First-principles data

Formula; Space group; System; Method; Result
HfZr2Fe2Co7; C2; -; r²SCAN; "theoretical density 9.098 g cm⁻³; ⟨d_NN⟩ 2.480 Å; length of lattice vector a 8.526 Å; length of lattice vector b 4.736 Å; lattice parameter c 8.525 Å; lattice parameter β (conventional cell) 110.2 degrees"
InGa3AlN5; R3m; neutral N vacancy (site 3 of 5), 40-atom cell; r²SCAN; "average outward movement of the atoms coordinating the defect site -0.046 Å; maximum atomic displacement in the host lattice 0.134 Å"